Calculated properties

## monoclinic C<sub>10</sub>H<sub>10</sub>F<sub>4</sub>N<sub>3</sub>NbO (Cc)
r2SCAN+rVV10 results
shear modulus: 8.8 GPa
Young's modulus: 23.1 GPa
Poisson ratio: 0.31
density: 2.10 g/cm³
hydrostatic bulk modulus: 18.0 GPa
universal anisotropy index: 2.5

## tetragonal Ga<sub>8</sub>PtMg<sub>2</sub> (P4/mmm)
DFT-r2SCAN results
shear modulus: 12.3 GPa
Young's modulus: 34.9 GPa
Poisson ratio: 0.42
density: 6.84 g/cm³
hydrostatic bulk modulus: 69.3 GPa
universal anisotropy index: 2.9

## tetragonal NbRb<sub>2</sub>Cl<sub>6</sub> (I4/mmm)
r2SCAN+rVV10 results
shear modulus: 8.2 GPa
Young's modulus: 21.5 GPa
Poisson ratio: 0.31
density: 3.20 g/cm³
hydrostatic bulk modulus: 18.8 GPa
universal anisotropy index: 0.40

## orthorhombic Sc<sub>4</sub>BiSe<sub>3</sub> (Pmmm)
DFT-r2SCAN results
shear modulus: 43.2 GPa
Young's modulus: 110 GPa
Poisson ratio: 0.27
density: 5.88 g/cm³
hydrostatic bulk modulus: 79.4 GPa
universal anisotropy index: 1.5

## MnFeSi2 (Fm-3m)
DFT-r2SCAN results
shear modulus: 135 GPa
Young's modulus: 345 GPa
Poisson ratio: 0.28
density: 6.70 g/cm³
hydrostatic bulk modulus: 262 GPa
universal anisotropy index: 0.00

## SrLa4Pd4 (I4/m)
DFT-r2SCAN results
shear modulus: 15.6 GPa
Young's modulus: 41.6 GPa
Poisson ratio: 0.34
density: 6.32 g/cm³
hydrostatic bulk modulus: 41.9 GPa
universal anisotropy index: 0.81

## monoclinic PdCoZr<sub>2</sub> (C2/m)
DFT-r2SCAN results
shear modulus: 39.9 GPa
Young's modulus: 109 GPa
Poisson ratio: 0.37
density: 8.21 g/cm³
hydrostatic bulk modulus: 138 GPa
universal anisotropy index: 2.3

## CeNi5 (P6/mmm)
DFT-r2SCAN results
shear modulus: 71.5 GPa
Young's modulus: 187 GPa
Poisson ratio: 0.31
density: 8.96 g/cm³
hydrostatic bulk modulus: 162 GPa
universal anisotropy index: 0.17
experiment: density 8.75 g/cm³ (CaCu5 type, X-ray density from lattice constants)